Relaxed structures from a DFT study of Au on Ga's site in GaAs (F-43m)

They can include metastable forms and reference structures, such as a clean host or a free molecule. Learned potentials proposed many of the starting structures, and made any amorphous part.

A periodic cell (As128AuGa127, charge -1, net moment 1 μB), relaxed in r2SCAN:
256
Lattice="-11.3357 11.3357 11.3357 11.3357 -11.3357 11.3357 11.3357 11.3357 -11.3357" pbc="T T T"
As 9.862 12.718 -9.861
Ga 11.368 8.542 -8.507
Ga 8.458 11.36 -8.458
As 7.087 7.094 -7.087
As 12.754 7.088 -7.076
As 9.912 9.926 -7.084
As 7.041 12.76 -7.041
Ga 5.673 5.673 -5.673
Ga 11.341 5.671 -5.665
Ga 8.506 8.51 -5.669
Ga 8.491 14.174 -5.66
Ga 5.64 11.339 -5.64
As 7.093 4.256 -4.257
As 4.251 7.082 -4.251
As 12.752 4.249 -4.248
As 9.92 7.088 -4.25
As 7.079 9.919 -4.247
As 4.229 12.758 -4.229
As 9.915 12.752 -4.249
Ga 11.336 2.832 -2.834
Ga 2.837 5.655 -2.837
Ga 8.506 5.671 -2.835
Ga 14.171 5.664 -2.829
Ga 5.666 8.5 -2.832
Ga 11.337 8.504 -2.834
Ga 2.82 11.336 -2.82
Ga 8.497 11.338 -2.834
Ga 5.656 14.179 -2.825
Ga 2.818 17.035 -2.819
As 4.26 4.247 -1.419
As 9.919 4.25 -1.417
As 15.585 4.247 -1.415
As 1.414 7.066 -1.415
As 7.087 7.086 -1.417
As 12.752 7.085 -1.416
As 4.244 9.914 -1.414
As 9.917 9.921 -1.417
As 1.41 12.76 -1.41
As 7.078 12.755 -1.415
As 4.242 15.602 -1.413
As 1.408 18.467 -1.408
Au -0.001 0.001 0
Ga 5.664 0 0
Ga 11.335 0 0
Ga 17.006 0 0
Ga 2.829 2.794 -0.032
Ga 8.501 2.831 -0.002
Ga 14.17 2.831 0.002
Ga 19.842 2.794 0.034
Ga -0.001 5.634 0
Ga 5.67 5.664 -0.006
Ga 11.335 5.668 0
Ga 17 5.664 0.006
Ga 2.828 8.489 -0.002
Ga 8.501 8.504 0
Ga -0.001 11.335 0
Ga 5.661 11.335 0
Ga 2.828 14.182 0.003
Ga 8.501 14.167 0.001
Ga -0.001 17.037 0
As 7.086 -1.417 1.42
As 12.753 -1.415 1.418
As 18.42 -1.41 1.423
As 4.251 1.41 1.423
As 9.918 1.414 1.418
As 15.585 1.417 1.42
As 1.408 4.204 1.409
As 7.085 4.247 1.415
As 12.751 4.25 1.417
As 18.41 4.248 1.42
As -1.416 7.066 1.415
As 4.242 7.068 1.414
As 9.918 7.085 1.416
As 15.583 7.086 1.417
As 1.41 9.911 1.411
As 7.078 9.916 1.416
As 9.917 12.75 1.418
As -1.411 12.76 1.411
As 4.244 12.757 1.414
As 1.414 15.604 1.415
As -1.409 18.467 1.408
As 1.474 -1.381 1.473
Ga 5.675 -2.838 2.844
Ga 11.336 -2.832 2.834
Ga 17.004 -2.826 2.829
Ga 8.501 -0.003 2.839
Ga 14.169 0.003 2.839
Ga -0.034 2.794 2.83
Ga 5.667 2.825 2.829
Ga 11.334 2.831 2.834
Ga 16.995 2.838 2.844
Ga 2.818 5.636 2.819
Ga -2.838 5.655 2.838
Ga 8.5 5.664 2.83
Ga 14.165 5.671 2.836
Ga -0.003 8.489 2.829
Ga 5.656 8.492 2.826
Ga 11.333 8.504 2.835
Ga -2.821 11.336 2.821
Ga 2.82 11.335 2.821
Ga 8.496 11.332 2.834
Ga 0.002 14.182 2.829
Ga 5.666 14.171 2.833
Ga -2.819 17.035 2.819
Ga 2.837 17.015 2.838
Ga 2.877 -0.024 2.878
As 12.752 -4.25 4.248
As 4.248 4.241 4.248
As 9.918 4.249 4.248
As 1.413 7.068 4.243
As 7.078 7.079 4.242
As -1.415 9.914 4.245
As 4.229 9.913 4.23
As 9.915 9.919 4.25
As -4.23 12.758 4.23
As 1.414 12.757 4.245
As 7.079 12.752 4.247
As -1.414 15.602 4.243
As 7.093 -4.257 4.258
As 4.294 -1.424 4.294
As 9.92 -1.42 4.257
As 15.582 -1.417 4.256
As 1.422 1.41 4.252
As 7.088 1.416 4.256
As 12.75 1.419 4.257
As -1.42 4.248 4.261
As 15.577 4.256 4.258
As -4.252 7.083 4.252
As 12.75 7.088 4.25
As 4.251 15.588 4.252
Ga -5.641 11.339 5.641
Ga 5.64 11.332 5.641
Ga 5.673 -5.674 5.674
Ga 2.843 -2.838 5.676
Ga 8.509 -2.844 5.679
Ga 14.168 -2.836 5.669
Ga -0.001 0 5.665
Ga 5.695 -0.004 5.695
Ga 11.335 0 5.674
Ga 2.829 2.825 5.667
Ga 8.503 2.835 5.669
Ga 14.161 2.843 5.679
Ga -5.674 5.673 5.674
Ga -0.007 5.664 5.671
Ga 5.662 5.662 5.662
Ga 11.329 5.671 5.665
Ga -2.833 8.5 5.667
Ga 2.825 8.492 5.657
Ga 8.491 8.497 5.66
Ga -0.001 11.335 5.662
Ga -2.826 14.179 5.657
Ga 2.832 14.171 5.667
Ga 8.506 14.161 5.669
As 7.041 9.911 7.042
As -7.042 12.759 7.042
As 4.257 -4.257 7.094
As 9.922 -4.267 7.094
As 1.419 -1.417 7.086
As 7.105 -1.423 7.106
As 12.749 -1.422 7.091
As 4.256 1.416 7.089
As 9.921 1.421 7.091
As 1.415 4.247 7.086
As -4.258 4.257 7.094
As 7.084 4.253 7.084
As 12.748 4.267 7.093
As -7.088 7.094 7.088
As -1.418 7.086 7.088
As 4.241 7.079 7.079
As 9.916 7.087 7.075
As -4.247 9.919 7.08
As 1.415 9.916 7.079
As 9.912 12.745 7.085
As -1.416 12.755 7.079
As 4.246 12.752 7.08
As 7.087 15.577 7.088
Ga 8.516 -5.7 8.517
Ga 5.678 -2.844 8.51
Ga 11.338 -2.847 8.507
Ga 2.838 -0.003 8.502
Ga 8.514 0 8.515
Ga -0.003 2.831 8.501
Ga 5.669 2.835 8.503
Ga 11.332 2.846 8.507
Ga -2.836 5.671 8.506
Ga 2.829 5.664 8.5
Ga 8.498 5.68 8.498
Ga -5.669 8.51 8.507
Ga -0.001 8.504 8.502
Ga 5.659 8.497 8.492
Ga 11.302 8.541 8.506
Ga -2.834 11.339 8.497
Ga 2.833 11.332 8.497
Ga 8.458 11.311 8.459
Ga -8.459 11.359 8.458
Ga -5.661 14.173 8.492
Ga 5.668 14.161 8.507
As 9.927 -7.132 9.928
As 7.093 -4.267 9.922
As 4.257 -1.42 9.921
As 9.925 -1.425 9.925
As 1.417 1.414 9.918
As 7.09 1.421 9.922
As -1.418 4.25 9.92
As 4.247 4.249 9.919
As 9.92 4.269 9.921
As -4.25 7.088 9.921
As 1.415 7.085 9.919
As 7.075 7.088 9.917
As -7.084 9.925 9.913
As -1.418 9.921 9.918
As 4.249 9.919 9.916
As 9.862 9.954 9.862
As -9.862 12.716 9.863
As 7.084 12.745 9.913
As -4.25 12.752 9.916
As 1.417 12.75 9.918
Ga 2.833 -2.832 11.337
Ga 8.506 -2.847 11.338
Ga -0.001 0 11.336
Ga 5.674 0 11.336
Ga 2.833 2.832 11.335
Ga 8.506 2.846 11.333
Ga -5.665 5.671 11.342
Ga -0.001 5.668 11.336
Ga 5.664 5.671 11.33
Ga -2.835 8.504 11.338
Ga 2.834 8.504 11.334
Ga 8.506 8.542 11.302
Ga -8.507 8.541 11.369
As 7.093 4.267 12.749
As 1.417 -1.415 12.754
As 7.09 -1.422 12.75
As 4.257 1.42 12.751
As -4.248 4.249 12.753
As 1.417 4.25 12.752
As -7.076 7.088 12.755
As -1.417 7.085 12.753
As 4.249 7.088 12.751
Ga 5.669 -2.835 14.168
Ga 2.838 0.003 14.17
Ga 0.002 2.831 14.17
Ga 5.678 2.843 14.162
Ga -2.83 5.664 14.172
Ga 2.835 5.671 14.165
As 4.256 -1.417 15.583
As 1.419 1.416 15.586
As -1.416 4.247 15.586
As 4.257 4.256 15.578
Ga 2.829 -2.826 17.005
Ga -0.001 0 17.007
Ga 2.843 2.838 16.996
Ga 0.006 5.664 17.001
As 1.422 -1.41 18.42
As 1.419 4.247 18.412
Ga 0.032 2.793 19.843

A periodic cell (As128AuGa127, charge -2), relaxed in r2SCAN:
256
Lattice="-11.3357 11.3357 11.3357 11.3357 -11.3357 11.3357 11.3357 11.3357 -11.3357" pbc="T T T"
As 12.743 9.918 -9.918
Ga 11.335 8.492 -8.492
As 7.088 7.062 -7.062
As 12.76 7.078 -7.078
As 9.941 9.915 -7.061
Ga 5.678 5.656 -5.655
Ga 11.344 5.658 -5.658
Ga 8.511 8.492 -5.667
Ga 8.484 14.153 -5.687
As 7.084 9.918 -4.26
As 9.914 12.749 -4.257
As 7.081 15.583 -4.257
As 7.087 4.238 -4.237
As 12.76 4.243 -4.242
As 9.924 7.078 -4.242
As 15.589 7.078 -4.247
Ga 5.669 2.826 -2.826
Ga 11.354 2.817 -2.817
Ga 17.056 2.828 -2.827
Ga 14.185 5.648 -2.817
Ga 2.839 5.675 -2.84
Ga 8.507 5.661 -2.827
Ga 5.671 8.503 -2.841
Ga 11.342 8.495 -2.827
Ga 8.499 11.331 -2.841
Ga 5.663 14.168 -2.841
Ga 2.827 17.011 -2.827
As 7.089 1.413 -1.412
As 12.778 1.411 -1.411
As 18.441 1.438 -1.437
As 9.925 4.247 -1.413
As 15.591 4.225 -1.411
As 4.249 4.251 -1.417
As 1.429 7.098 -1.419
As 7.084 7.085 -1.418
As 12.755 7.078 -1.413
As 4.254 9.923 -1.421
As 9.918 9.918 -1.418
As 7.08 12.748 -1.421
As 1.416 12.753 -1.418
As 4.25 15.586 -1.418
Ga 19.83 2.828 -0.052
Ga 5.667 0 0
Ga 11.358 0 0
Au 17.003 0.001 0.001
Ga 22.647 0 0.001
Ga 2.825 2.832 -0.004
Ga 8.509 2.832 0.005
Ga 17.003 5.645 0.001
Ga 0.011 5.68 -0.011
Ga 5.667 5.668 0
Ga 11.323 5.68 0.012
Ga 2.841 8.51 -0.001
Ga 8.493 8.51 0.002
Ga 14.17 8.494 0.005
Ga -0.001 11.336 0
Ga 5.667 11.336 0
Ga 2.841 14.162 0.002
Ga 8.493 14.162 -0.001
Ga 0.011 16.991 0.012
Ga 2.825 19.839 0.005
Ga 14.175 2.828 0.053
As 7.089 -1.413 1.413
As 12.778 -1.412 1.412
As 18.44 -1.438 1.438
As 4.245 1.413 1.413
As 9.927 1.417 1.418
As 15.565 1.438 1.438
As 21.228 1.411 1.412
As 1.409 4.247 1.414
As 18.414 4.225 1.412
As 7.085 4.251 1.418
As 12.729 4.274 1.422
As 4.25 7.085 1.418
As 9.905 7.098 1.42
As 15.585 7.076 1.418
As 1.416 9.918 1.419
As 7.079 9.923 1.422
As 4.254 12.748 1.422
As -1.418 12.754 1.418
As 1.429 15.573 1.42
As -1.395 18.398 1.422
Ga 5.669 -2.826 2.827
Ga 11.354 -2.817 2.818
Ga 17.056 -2.828 2.828
Ga 19.83 -0.053 2.828
Ga 2.825 -0.004 2.833
Ga 8.509 0.004 2.833
Ga 14.175 0.053 2.828
Ga -0.02 2.817 2.818
Ga 5.665 2.826 2.827
Ga 11.335 2.843 2.844
Ga 16.95 2.828 2.828
Ga 2.827 5.661 2.828
Ga 8.495 5.675 2.841
Ga 14.159 5.668 2.844
Ga -0.008 8.495 2.828
Ga 5.662 8.503 2.842
Ga 11.327 8.508 2.841
Ga 2.834 11.331 2.842
Ga 8.499 11.34 2.842
Ga 0.006 14.163 2.841
Ga 5.671 14.168 2.842
Ga -2.825 17.003 2.844
Ga 2.839 16.996 2.841
As 7.087 -4.238 4.238
As 12.76 -4.243 4.243
As 9.925 -1.414 4.248
As 15.591 -1.412 4.226
As 1.409 1.414 4.248
As 18.414 1.411 4.226
As -1.426 4.243 4.243
As 4.247 4.238 4.238
As 1.409 7.078 4.243
As -1.431 9.916 4.238
As 4.249 -1.417 4.251
As 7.085 1.417 4.251
As 12.729 1.421 4.274
As 9.91 4.257 4.258
As 15.581 4.274 4.274
As 7.081 7.088 4.258
As 12.745 7.093 4.258
As 4.249 9.918 4.261
As 9.914 9.922 4.258
As 1.42 12.749 4.258
As -4.251 12.754 4.251
As 7.084 12.753 4.261
As -1.411 15.579 4.258
As 4.253 15.583 4.258
Ga 14.185 -2.817 5.649
Ga 17.003 0 5.645
Ga 5.678 -5.656 5.656
Ga 11.344 -5.658 5.659
Ga 2.839 -2.84 5.676
Ga 8.507 -2.828 5.661
Ga 0.011 -0.011 5.681
Ga 5.667 0 5.668
Ga 11.323 0.011 5.68
Ga 2.827 2.828 5.661
Ga 8.495 2.84 5.675
Ga 14.159 2.843 5.668
Ga -5.68 5.68 5.681
Ga -0.011 5.658 5.659
Ga 5.656 5.656 5.656
Ga 11.325 5.677 5.678
Ga -2.841 8.495 5.661
Ga 2.823 8.492 5.668
Ga 8.484 8.519 5.688
Ga -5.669 11.336 5.668
Ga -0.013 11.324 5.656
Ga 5.667 11.336 5.692
Ga -2.829 14.163 5.676
Ga 2.85 14.153 5.688
As 7.088 -7.062 7.063
As 12.76 -7.078 7.079
As 9.924 -4.243 7.079
As 15.589 -4.247 7.078
As 1.429 -1.42 7.098
As 7.084 -1.418 7.085
As 12.755 -1.414 7.078
As 4.25 1.418 7.086
As 9.905 1.42 7.098
As 15.585 1.418 7.076
As 1.409 4.243 7.079
As 7.081 4.258 7.089
As 12.745 4.257 7.093
As -7.089 7.098 7.098
As -1.426 7.078 7.079
As 4.246 7.062 7.062
As 9.91 7.093 7.093
As -4.251 9.918 7.086
As 1.393 9.914 7.062
As 7.078 9.924 7.111
As 12.745 9.922 7.089
As -1.411 12.749 7.089
As 4.255 12.747 7.111
As -7.087 12.753 7.086
Ga 11.335 -8.492 8.493
Ga 8.51 -5.668 8.493
Ga 5.671 -2.842 8.504
Ga 11.342 -2.828 8.496
Ga 2.841 -0.002 8.51
Ga 8.493 0.002 8.51
Ga 14.17 0.004 8.495
Ga -0.008 2.828 8.496
Ga 5.663 2.841 8.504
Ga 11.327 2.84 8.508
Ga -2.841 5.66 8.496
Ga 2.823 5.668 8.493
Ga 8.484 5.687 8.519
Ga -5.671 8.51 8.51
Ga -0.001 8.492 8.493
Ga 5.614 8.508 8.508
Ga 11.315 8.518 8.519
Ga -2.827 11.331 8.504
Ga 2.839 11.282 8.508
Ga 8.495 11.389 8.509
As 12.743 -9.918 9.919
As 9.941 -7.062 9.915
As 7.085 -4.26 9.919
As 4.254 -1.422 9.924
As 9.918 -1.418 9.919
As 1.416 1.418 9.919
As 7.08 1.422 9.924
As -1.431 4.238 9.916
As 4.249 4.26 9.919
As 9.914 4.258 9.922
As -4.251 7.085 9.919
As 1.393 7.062 9.915
As 7.078 7.111 9.925
As 12.745 7.088 9.923
As -7.09 9.923 9.924
As -1.409 9.918 9.919
As 4.23 9.898 9.899
As 9.892 9.924 9.925
Ga 8.499 -2.842 11.332
Ga -0.001 0 11.336
Ga 5.667 0 11.336
Ga 2.835 2.841 11.332
Ga 8.499 2.842 11.34
Ga -5.669 5.668 11.336
Ga -0.013 5.656 11.325
Ga 5.667 5.691 11.336
Ga -2.827 8.503 11.332
Ga 2.839 8.508 11.283
Ga 8.495 8.508 11.389
As 9.914 -4.258 12.75
As 7.08 -1.422 12.749
As 4.254 1.422 12.749
As 1.42 4.257 12.75
As -1.411 7.088 12.75
As 4.255 7.111 12.748
As 1.416 -1.418 12.754
As -1.418 1.417 12.754
As -4.251 4.251 12.754
As 7.084 4.26 12.754
As -7.087 7.085 12.754
Ga 8.484 -5.687 14.154
Ga 5.662 -2.842 14.169
Ga 2.841 0.002 14.162
Ga 8.493 -0.002 14.162
Ga 0.006 2.84 14.164
Ga 5.671 2.842 14.169
Ga -2.829 5.675 14.164
Ga 2.85 5.687 14.153
As 7.08 -4.258 15.584
As 4.25 -1.418 15.587
As 1.429 1.42 15.574
As -1.411 4.257 15.579
As 4.253 4.258 15.584
Ga 2.827 -2.828 17.011
Ga 0.011 0.011 16.992
Ga -2.825 2.843 17.004
Ga 2.839 2.84 16.997
As -1.395 1.421 18.398
Ga 2.825 0.004 19.839
